First-principles data

Crystal; System; Method; Remark; Result
reaction Mo((CH3)3CN)2(N(CH3)2)2* → Mo((CH3)3CN)2(CH3NCH2)(N(CH3)2)* + H* on Mo(110) precovered with 1.7 N(CH3)2 per nm²; in-plane cell area 1.75 nm²; harmonic transition-state theory on optB88-vdW//rev-vdW-DF2; "the same calculation in rev-vdW-DF2 missed its lab check on clean surfaces' barriers; may be too fast, as any rise to the separated fragments isn't counted"; "log10(k1/s⁻¹), forward step, T = 200 °C 7.2; log10(k1/s⁻¹), forward step, T = 300 °C 8.2; log10(k1/s⁻¹), forward step, T = 400 °C 8.9; decadic logarithm of the reactive sticking coefficient at 300 °C in the absence of blocking by the layer 0.0"
NH* → H* + N* on NH-precovered Ru(0001) (5.9 NH/nm²); in-plane cell area 1.02 nm²; harmonic transition-state theory on RPBE//rev-vdW-DF2; -; "log10(k1/s⁻¹), forward step, T = 200 °C 0.6; log10(k1/s⁻¹), forward step, T = 300 °C 2.8; log10(k1/s⁻¹), forward step, T = 400 °C 4.4; log10 of the site-normalized backward rate constant in s⁻¹ at unit coverages, 300 °C 0.9"
HCN* dissociation to CH* + N* on CN/Rh(111) with 2.0 CN species/nm²; in-plane cell area 1.01 nm²; harmonic transition-state theory on r2SCAN+rVV10//rev-vdW-DF2; "the same calculation in rev-vdW-DF2 missed its lab check on clean surfaces' barriers; the slab's lower magnetic state isn't used"; "log10(k1/s⁻¹), forward step, T = 200 °C 3.9; log10(k1/s⁻¹), forward step, T = 300 °C 5.5; log10(k1/s⁻¹), forward step, T = 400 °C 6.6; log10 of the site-normalized backward rate constant in s⁻¹ at unit coverages, 300 °C -1.5"
loss of one H atom from adsorbed CCHCHCHC(C)O to the Ir(211) surface, leaving CCHCHCC(C)O* and H*; -; harmonic transition-state theory on rev-vdW-DF2; this method missed its lab check on barriers; "log10(k1/s⁻¹), forward step, T = 200 °C 5.8; log10(k1/s⁻¹), forward step, T = 300 °C 7.1; log10(k1/s⁻¹), forward step, T = 400 °C 8.0; log10 of the site-normalized backward rate constant in s⁻¹ at unit coverages, 300 °C 4.7"
the reaction B2* → 2 B* on Ni-terminated δ-Ni2Si(100) (axes b < a < c); -; harmonic transition-state theory on optB88-vdW//rev-vdW-DF2; "the same calculation in rev-vdW-DF2 missed its lab check on barriers; the saddle has no imaginary mode on a rigid slab; the surface itself rearranges"; "log10(k1/s⁻¹), forward step, T = 200 °C 8.7; log10(k1/s⁻¹), forward step, T = 300 °C 9.5; log10(k1/s⁻¹), forward step, T = 400 °C 10.0"
SiBr3I(a) → SiBr2I(a) + Br(a) step on the C49-TiSi2(021) slab terminated by Si (bulk cell with a < c < b); -; harmonic transition-state theory on RPBE//rev-vdW-DF2; the reactant is unbound in this method, so this means little; "log10(k1/s⁻¹), forward step, T = 200 °C 9.7; log10(k1/s⁻¹), forward step, T = 300 °C 10.2; log10(k1/s⁻¹), forward step, T = 400 °C 10.5"
reaction Al(CH3)2Cl2* + NiCl* → Al(CH3)Cl2* + Ni(CH3)Cl* on the Al/Ni-terminated NiAl(110) surface; -; harmonic transition-state theory on optB88-vdW//rev-vdW-DF2; "the same calculation in rev-vdW-DF2 missed its lab check on barriers; only an estimate, as no saddle converged"; "log10 of the site-normalized forward rate constant in s⁻¹ at unit coverages, 200 °C 2.3; log10 of the site-normalized forward rate constant in s⁻¹ at unit coverages, 300 °C 4.0; log10 of the site-normalized forward rate constant in s⁻¹ at unit coverages, 400 °C 5.1; log10 of the site-normalized backward rate constant in s⁻¹ at unit coverages, 300 °C -0.2"
formation of CH2* and NH2* from CH2NH2* on the Mo/N-terminated (001) facet of β-phase Mo2N; -; harmonic transition-state theory on RPBE//rev-vdW-DF2; the program warned about an electronic state; "log10(k1/s⁻¹), forward step, T = 200 °C 0.9; log10(k1/s⁻¹), forward step, T = 300 °C 3.1; log10(k1/s⁻¹), forward step, T = 400 °C 4.6; log10 of the site-normalized backward rate constant in s⁻¹ at unit coverages, 300 °C -1.4"